{"compound": "perovskite BaTiO3 with 2 Ca for Ba and 2 Hf for Ti in 8 formula units", "system": "one quasi-random cell, stress-free", "method": "PBEsol", "remark": "not checked against measurements", "energy measured from the phase-separated perovskites 0.75 BaTiO3 + 0.25 CaHfO3 [meV per formula unit]": 115.0}